DFT results

an O vacancy with added F near the interface of amorphous Al2O3 on amorphous SiO2, 0.6 Å into the amorphous Al2O3 from interface 1 by HISS (remark: one site in one model; shallow levels aren't counted; includes a wider rearrangement of the stack) → stable charge with the Fermi level at the VBM of amorphous Al2O3 1 e, stable charge with the Fermi level at the CBM of amorphous Al2O3 -1 e